r2SCAN run on Ba2GeBi2 (space group C2/m), (010) surface, 9.2 Å film finished: calculated band-gap energy = 0.15 eV
HSE06 run on Sr₂CaAu₂ (space group P4/mbm), (101) facet, 11.8 Å film finished: calculated band-gap energy = 0.00 eV
HISS+SOC run on Ag₂CdGeSe₂Te₂ (space group Fmm2) finished: calculated band-gap energy = 0.62 eV
HISS+SOC run on Fr2NiCl6 (space group Fm-3m), (110) surface, 7.3 Å film finished: calculated band-gap energy = 2.71 eV